First-principles data

Ir (Fm-3m), under [221] uniaxial tensile stress
functional: RPBE
remark: not checked against measurements; in r2SCAN an instability sets in before the peak
ε$_{eng}$ at peak tensile stress: 10 %

Ge (Fd-3m), under [110] uniaxial tensile stress
functional: RPBE
remark: not checked against measurements
ε$_{eng}$ at peak tensile stress: 25 %

SiC (F-43m), in tension along [100], other stresses relaxed
functional: r²SCAN
remark: not checked against measurements
ε$_{eng}$ at peak tensile stress: 35 %